Simulation summary

Task: estimate the MACE-MPA-0 (machine-learned potential) result for the (10-10) surface plane of NbReSi (P-62m) (6.0 Å thin film).
Answer: surface energy 2.63 J/m2

Q: What does DFT (r2SCAN) give for the (110) surface plane of zinc-blende iron mononitride (5.9 Å thin film) (remark: doubtful)?
A: The surface energy is 1.73 J/m2.

Task: estimate the DFT (PBE) result for the (10-10) surface plane of nickel monoaluminide (R-3m) (4.7 Å thin film) (remark: doubtful: it includes the strain energy of another functional's geometry).
Answer: surface energy 1.63 J/m2

Q: What does DFT (r2SCAN) give for the (001) surface of SrZrO3 (Pnma) (11.5 Å film)?
A: The surface energy is 1.31 J/m2.

Q: What does WC give for the (111) surface of Fe (Fm-3m) (11.8 Å film) (remark: doubtful)?
A: The surface energy is 3.12 J/m2.
Measurements on Fe (Im-3m) find a mean surface energy of 2 J/m².

Task: estimate the DFT (PBEsol) result for the (010) surface of WMo (Cmmm) (8.9 Å film).
Answer: surface energy 3.31 J/m2

Q: What does DFT (PBEsol) give for the (100) surface plane of PdPtGeSi (Pmn21) (3.6 Å thin film)?
A: The surface energy is 1.22 J/m2.

Q: What does DFT (LDA) give for the (10-10) surface of wurtzite CdTe (P63mc) (3.9 Å film)?
A: The surface energy is 0.29 J/m2.